Task: estimate the DFT-HSE06 result for a nitrogen–strontium defect pair (N_O–Sr_Zr) in baddeleyite (ZrO2) (charge +2, spin 1/2, on the O site with 3 Zr at a mean 2.09 Å, about C1 symmetry, nucleus: Zr with 6 O at 2.07 to 2.20 Å and 1 N at 2.41 Å, 2.41 Å from the atom with the most spin) (remark: the isotropic part is numerically unsure by about 3 MHz; the isotropic part lacks core polarization).
Answer: ⁹¹Zr hyperfine interaction tensor eigenvalue closest to zero 6.19 MHz, ⁹¹Zr hyperfine interaction tensor eigenvalue of second-largest magnitude 6.61 MHz and ⁹¹Zr principal hyperfine coupling constant of largest magnitude 8.50 MHz

Q: What does transition-state theory on rev-vdW-DF2 with r²SCAN+rVV10's prefactor give for a single adatom of Pd on a one-layer-thick WSe2 sheet (remark: the same calculation in r2SCAN+rVV10 missed its lab check on barriers)?
A: The single-path hopping rate in the most favourable direction at 25 °C is 5.1e+07 s⁻¹, the single-path hopping rate in the most favourable direction at 100 °C is 5.1e+08 s⁻¹, the single-path hopping rate in the most favourable direction at 250 °C is 7e+09 s⁻¹ and the single-path hopping rate in the most favourable direction at 400 °C is 3e+10 s⁻¹.

Task: estimate the r²SCAN molecular dynamics result for the recoil ejection of Cl from the surface of H-terminated Si0.5Ge0.5(100)-(2×1), one H per dimer atom, with Cl replacing H at 4.9 nm⁻² (3.997 eV Cl recoil perpendicular to and away from the surface, outermost site, 1 Cl–Ge surface bond, cell area 1.22 nm², 0 K, one run).
Answer: normal kinetic energy of the Cl atom at 13.2 fs 3.01 eV, normal kinetic energy of the Cl atom at 26.4 fs 2.00 eV, normal kinetic energy of the Cl atom at 41.8 fs 1.26 eV, normal kinetic energy of the Cl atom at 63.8 fs 0.76 eV and normal kinetic energy of the Cl atom at 90.2 fs 0.51 eV

Task: estimate the HSE06 on r²SCAN geometries result for an In atom (with a share of the trapped electrons; neighbours O at 2.25, 2.26, 2.28 and 2.28 Å; nearest metal Ga at 2.93 Å; 4.62 Å from the defect) at interstitial H (charge -1; as a hydroxyl; nearest metals Ga at 2.4 Å, In at 2.7 Å, Ga at 3.0 Å, Ga at 3.3 Å and Ga at 3.4 Å) in amorphous mixed oxide of indium, gallium and zinc in the atomic proportions 1:4:1 (remark: such values missed their lab check, which had only other elements; a learned potential made the glass; metals trap two of the electrons, and in HSE06 such forms are almost never as stable as charge +1; includes a lasting rearrangement of the glass; the sign means little, as η is near 1).
Answer: indium-115 quadrupolar coupling C_Q -189 MHz and asymmetry ηQ of the quadrupole coupling tensor 0.97

Q: What does RPBE on rescaled r²SCAN geometries give for one B atom captured by the O monovacancy in IrO2 (space group P42/mnm) (remark: not checked against measurements)?
A: The log10 of the vacancy concentration per host atom required to trap 50% of the B at 100 °C is -11.4, the log10 of the vacancy concentration per host atom required to trap 50% of the B at 400 °C is -6.6 and the log10 of the vacancy concentration per host atom required to trap 50% of the B at 800 °C is -4.4.

Task: estimate the PBEsol on HSE06 geometries result for a zinc–zinc defect pair (Zn_Ga–Zn_Ga) in wurtzite GaN (charge 0, spin 1, about Cs symmetry, nucleus: Ga with 4 N at 1.93 to 1.94 Å, 1.93 Å from the atom with the most spin) (remark: probably depends on the cell's size).
Answer: nuclear quadrupole coupling constant (NQCC) of gallium-69 3.21 MHz and net spin within the atom's Voronoi cell 0.003 electrons

Task: estimate the rev-vdW-DF2 result for the reaction Co(tmeda)Cl2* → Co(CH3N(CH2)CH2CH2N(CH3)CH3)Cl2* + H* on Si-terminated CoSi2(111) (tmeda: tetramethylethylenediamine) (remark: this method missed its lab check; the barrier may be far too high, as the path may not begin at the reactant's lowest pose).
Answer: energy barrier for the surface reaction from the adsorbed initial state 1.34 eV

Task: estimate the HSE06 on r²SCAN geometries result for an O atom (bonded to 1 Ga and 2 Zn; 2.88 Å from the defect) at an O vacancy holding two H (charge 0; as two H on metals; the missing O was bonded to 1 In and 3 Zn; nearest metals Zn at 1.8 Å, In at 1.9 Å, Zn at 2.0 Å, Zn at 3.2 Å and Zn at 3.2 Å) in InGaZnO4 in a low-density amorphous state at 4.75 g/cm³ (remark: such values missed their lab check; a learned potential made the glass; includes a lasting rearrangement of the glass).
Answer: ¹⁷O quadrupolar coupling constant C_Q 5.31 MHz

Task: estimate the r²SCAN ΔSCF result for the metal atom (of those within 4 Å) whose 1s level changes most at an O vacancy (charge +2) in amorphous mixed oxide of indium, gallium and zinc in the atomic proportions 1:3:6 (remark: not checked against measurements; a learned potential made the glass; some sites aren't minima in HSE06; some sites include a lasting rearrangement of the glass).
Answer: site-to-site variation (1σ) in the Zn 2p core-level shift across the 24 sites where the atom in question is Zn 0.41 eV

Q: What does r²SCAN molecular dynamics give for one impact of a neutral 25 eV F atom on clean monoclinic HfO2(-111) surface (projectile launched perpendicular to the surface, aimed to miss oxygen 1.2 Å deep by 0.80 Å and hafnium 1.2 Å deep by 1.59 Å, 0 K substrate, depths taken from the highest host atom, negative above it) (remark: one trajectory, not a mean)?
A: The projectile depth position (t = 22.1 fs) is 0.74 Å, the projectile depth position (t = 29.5 fs) is 1.23 Å, the projectile depth position (t = 52 fs) is 2.21 Å, the projectile depth position (t = 120.3 fs) is 2.92 Å, the projectile depth position (t = 194.5 fs) is 2.72 Å and the projectile depth position (t = 276.8 fs) is 2.51 Å.

Q: What does rev-vdW-DF2 on r²SCAN+rVV10 geometries give for one H2 molecule in non-crystalline ZrSiO4 (min.-energy site, 1 cell, d(center–nearest atom) = 2.81 Å in pristine glass, min. contact d(H···O) = 2.61 Å) (remark: not checked against measurements; a learned potential made the glass)?
A: The solution energy E_sol (gas-phase reference, negative = bound) is -0.12 eV.

Q: What does PBEsol ΔSCF on r²SCAN+rVV10 geometries give for a surface Cu atom (bonded to 9 Cu, and to I of the adsorbate; level with the adsorbate-free surface's top heavy atom; one of 9 alike) beside reacted SbI3 (split into Sb (on Cu) and 3 × I (on Cu)) on adsorbate-free Cu(111) (surface coverage 1.14 nm⁻²) (remark: its lab check passed, but had no case like this; other products may be lower)?
A: The Cu 2p3/2 core-level binding energy relative to EF (calibrated against one experimental peak) is 932.70 eV and the Cu 2p3/2 relative binding energy (substrate line set to zero) is -0.11 eV.